First-principles data

Al2B4N5P in Cm was studied in rVV10, where its unit-cell parameter a equals 14.64 Å, its b equals 2.591 Å, its cell length c equals 8.465 Å, its mass per unit volume equals 2.215 g/cm³, its mean NN distance equals 1.556 Å and its cell angle beta (conventional cell) equals 112.2 deg.